crystal & symmetry & theory & reflectivity (450 nm) [%] & reflectivity (550 nm) [%] & reflectivity (633 nm) [%] & reflectivity (650 nm) [%] \\
\hline
MgZnAl4 & Pmmm & r²SCAN & 87 & 86 & 84 & 84 \\
cubic YMgRhIr & F-43m, No. 216 & r²SCAN & 48 & 55 & 63 & 64 \\